Calculated properties

Nb3Co [Pm-3n, cubic], Ir on the Co site (Ir(Co)), on 1 of 8 sublattice sites / PET-OMat-S (machine-learned potential) / substitution energy E_sub: -1.6 eV
ordered In0.6Ga0.4P [Imm2, orthorhombic] / WC (remark: doubtful: it includes the strain energy of another functional's geometry) / enthalpy of formation: -0.3 eV/atom
ZrAu3Al2 [P63/mmc, hexagonal], In on the Au site (In(Au)) (11-fold site), on 1 of 18 sublattice sites / r²SCAN / density of states within about 0.4 eV of the Fermi energy: 0.387 states/eV per atom
Nb4MoGe3 [C2/c, monoclinic] / r²SCAN / lattice parameter along the a axis: 11.33 Å / length of lattice vector b: 10.12 Å / c lattice constant: 5.097 Å
HgF2 [Fm-3m], (110) surface, 15.7 Å film / r²SCAN / valence band maximum below the vacuum level: 7.6 eV
Co2AgAl [P3m1, trigonal] / PET-OMat-S (machine-learned potential) (remark: without LO-TO splitting) / maximum zone-center phonon frequency (no LO-TO splitting): 312 cm-1
BaZn2Al(11-20) slab [R3m, rhombohedral], 6.5 Å thick / r²SCAN / E_surf: 0.7 J/m²
AgBiF4 [I41md, tetragonal], Pb on the Bi site (Pb(Bi)), on 1 of 4 sublattice sites / GGA-PBEsol / substitution energy E_sub: 1.0 eV
MgZrO3 [R-3], (11-20) surface, 10.7 Å film / rigid-ion Morse (force field) / E_surf: 2.1 J/m²
α-Ti3AlC2, B on the C site (B(C)), on 1 of 16 sublattice sites / HSE / substitution energy E_sub: 1.5 eV
MgSe2 [C2/m], (001) surface, 9.7 Å film / GGA-PBEsol / CBM depth below vacuum: 4.4 eV
ordered Cd0.375Zn0.625O [Pm, monoclinic] / AM05 / enthalpy of formation: -1.3 eV/atom
Co2CuAl3 [P4/mmm, tetragonal] / MACE-MPA-0 (machine-learned potential) / elastic stiffness constant C44: 112.5 GPa / Poisson's ratio from the Hill-averaged bulk and shear moduli: 0.290 / polycrystalline longitudinal sound velocity: 6.757 km/s / speed of sound (shear waves, polycrystal): 3.675 km/s / θD^el: 532.7 K
KAuO2 [Cmcm], (100) surface, 8.7 Å film / r²SCAN / valence band maximum below the vacuum level: 3.8 eV
Mg2Cr2O7 [C2/m] / HSEsol (remark: doubtful) / orientationally averaged effective hole mass (harmonic average): 2.517 mₑ
Sc2In3AlN6 [Cm], neutral Al-on-Sc antisite (site 1 of 2), 24-atom cell / r²SCAN / average outward displacement of the defect's nearest neighbors: -0.089 Å / maximum displacement of a host atom from its unrelaxed position: 0.170 Å
Lu5Rh3 [P63/mcm, hexagonal], neutral Lu vacancy (V(Lu)) (3-fold site), 32-atom simulation cell / GGA-PBEsol / density of states within about 0.4 eV of the Fermi energy: 0.636 states/eV per atom
NaSrAs [F-43m, cubic] / HSE / enthalpy of formation: -1.0 eV/atom
Mg3Y3Au2Cu(10-10) slab [P-62m, hexagonal], 13.0 Å thick / r²SCAN / density of states within about 0.2 eV of the Fermi energy: 0.788 states/eV per atom
MnPt2Sn4(10-11) slab [R-3m, rhombohedral], 11.1 Å thick / GGA-PBEsol / workfunction: 4.3 eV
HfZr2Ti3N6 [P2/m], B substituting for N (next to 4 Ti and 2 Zr), 1 in 12 / rev-vdW-DF2 (remark: doubtful: it includes the strain energy of another functional's geometry) / substitution energy E_sub: 2.4 eV
ordered Mg2In2.5Ga0.5 [P-1, triclinic] / LDA / density of states within about 0.2 eV of the Fermi energy: 0.372 states/eV per atom
SrPdZnGa2 [I-4m2, tetragonal] / GGA-PBEsol / density of states within about 0.4 eV of the Fermi energy: 0.494 states/eV per atom
AuZn(0 0 1) slab [P213, cubic], 10.0 Å thick / r²SCAN / average nearest-neighbor distance: 2.587 Å / slab thickness d between the centres of the outermost atoms: 8.210 Å / minimum nearest-neighbour distance: 2.562 Å